Calculated properties

* Si [Fd3̄m], Ag on Si's site at the 90° Shockley partial, Burgers vector 1/6⟨112⟩, line along ⟨110⟩, glide plane (111), core structure: glide set, with the double-period reconstruction, one defect per 15.4 Å of line: HSE06 on r2SCAN geometries (remark: the same calculation in r2SCAN missed its lab check) dislocation binding energy for a Fermi level 0.09 eV above the valence band maximum, positive if attractive 1.31 eV, dislocation binding energy for a Fermi level 0.97 eV above the valence band maximum, positive if attractive 1.58 eV
* SiC [F4̄3m], Cr on Si's site at the Si core of the Lomer edge dislocation, Burgers vector 1/2⟨110⟩, line along ⟨110⟩, glide plane (001), core structure: 5/7 ring, one defect per 12.3 Å of line: HSE06 on r2SCAN geometries (remark: the same calculation in r2SCAN missed its lab check in Si; the crystal between the cell's cores is strongly sheared) defect–dislocation binding energy for q = 0, positive for attraction 0.74 eV
* GaAs [F-43m], interstitial H at the Ga core of the Lomer edge dislocation, Burgers vector 1/2⟨110⟩, line along ⟨110⟩, glide plane (001), core structure: 5/7 ring, one defect per 16.0 Å of line: HSE06 on r2SCAN geometries (remark: the same calculation in r2SCAN missed its lab check in Si; includes the potential of a charged line, which depends on the cell; the crystal between the cell's cores is strongly sheared) defect–dislocation binding energy for q = +1, positive for attraction 1.62 eV